DFT results

Crystal & Space group & Case & Method & Result \\
\hline
Nb$_4$NiGe & P4/mcc & - & r²SCAN & density 8.52 g/cm³; energy above competing phases 38 meV/atom; cohesive energy 6.01 eV/atom; states at Fermi level 0.89 per eV per atom \\
InAlTe$_2$ & R3m & - & r²SCAN & electron effective mass 0.29 electron masses \\
Lu$_2$Ir$_2$Te & R$\bar{3}$m & - & r2SCAN, from the Fermi surface & mean plasma frequency 2.24 eV \\
BaHgAs & P$\bar{6}$m2 & - & DFT-LDA & magnetic moment 0.00 μB per atom \\
KNbO2F2 & Cmc21 & gap: G0W0 & the Bethe-Salpeter equation (on r2SCAN's bands) & binding energy of the lowest singlet exciton by the Bethe-Salpeter equation 1.197 eV; height of the first bright exciton above the lowest singlet 314 meV; height of the lowest singlet exciton above the lowest triplet 13.6 meV \\
CoRh$_2$Sn$_3$ & Amm2 & - & r²SCAN & volume 18.6 Å³ per atom \\
La2CCl & R-3m & - & PBEsol with the coupling to phonons & Sommerfeld coefficient γ 5.23 mJ/(mol K²) \\
LiHfS$_2$ & P$\bar{3}$m1 & - & r2SCAN+rVV10 & least plasma energy over polarisations 1.81 eV; share of sunlight that a flat surface absorbs 54 %; plasmonic quality −ε1/ε2 at 633 nm 0.00; reflectance at 633 nm 36 % \\
L12 LuPt3 & Pm-3m & - & r²SCAN & phonon-limited resistivity at 300 K along the best direction in r2SCAN 15.34 μΩ cm \\
Mg3Ru2Ge & Fd-3m & - & r²SCAN & volume 16.7 Å³ per atom \\
Li$_2$RhCu & Pmmm & wavelength: 633, thickness: 10 & r²SCAN & chroma C* 4; share of sunlight that a flat surface absorbs 38 %; transmittance of daylight through a film 10 nm thick 31 %; width of the hyperbolic range of photon energy 0.34 eV; contrast of the reflectance between polarisations at 633 nm 22 points \\
BaCl$_2$ & P$\bar{6}$2m & - & r²SCAN & hydrostatic piezoelectric coefficient 0.0 pC/N; largest piezoelectric shear coefficient 33.2 pC/N; largest coupling of a shear thickness vibration 15.2 % \\